First-principles data

Mo3N4 (space group Cmcm) by r2SCAN => volume 11 Å³/atom
BaGa5Si3 (space group P21/m), no spin by r2SCAN => volume 22 Å³/atom
O5Sr2Te (space group C2/c) by r2SCAN => volume 14 Å³/atom
CuInTe4Zr (space group Cm) by r²SCAN+rVV10 => volume 30 Å³/atom
TiCrC2 (space group P63/mmc) by r2SCAN => volume 9 Å³/atom
Mo2O7Sn (space group P21/c) by r²SCAN+rVV10 => volume 12 Å³/atom
GaCrGeS5 (space group P2/c) by r²SCAN+rVV10 => volume 21 Å³/atom
InN2TiW (space group Cmcm), no spin by r2SCAN => volume 13 Å³/atom
Mn2S5SiZn (space group C222) by r²SCAN+rVV10 => volume 21 Å³/atom
Ga2HgS2 (space group P-3m1) by r²SCAN+rVV10 => volume 22 Å³/atom
RhRu3 (space group I4/mmm) by r2SCAN => volume 14 Å³/atom
TiV2O4 (space group Ama2) by r²SCAN+U => volume 11 Å³/atom
In3O4 (space group Fd-3m) by r2SCAN => volume 14 Å³/atom
S4Sc2Zn (space group Pnma) by r2SCAN => volume 21 Å³/atom
B2Mg4Sn (space group R-3m) by r2SCAN => volume 17 Å³/atom
AuCuSe (space group Pnma) by r²SCAN+rVV10 => volume 19 Å³/atom
Cr2GaGe (space group P21/m) by r2SCAN => volume 16 Å³/atom
Bi2InTe3 (space group R-3m) by r²SCAN+rVV10 => volume 36 Å³/atom
Li5NbO4 (space group P63/mmc) by r2SCAN => volume 9 Å³/atom
Be4S4Sn (space group P3m1) by r²SCAN+rVV10 => volume 16 Å³/atom
Fe4P2Si2Sr (space group I4/mmm) by r2SCAN => volume 14 Å³/atom
Pd3InSi4 (space group R-3m) by r2SCAN => volume 15 Å³/atom
InSnV6 (space group Pmma) by r2SCAN => volume 16 Å³/atom
AgAs2P (space group I-42d) by r²SCAN+rVV10 => volume 22 Å³/atom